Calculated properties

Compound  Symmetry  Functional  max. principal optical refractive index extrapolated to zero photon energy  Single-oscillator energy E0 [eV]
wolframite-type ScTaO4  P2/c  r2SCAN with the gap of HSE06, with independent particles  2.12  9.3
zinc blende BAs  -  r2SCAN with the gap of HSE06, with independent particles  2.91  6.6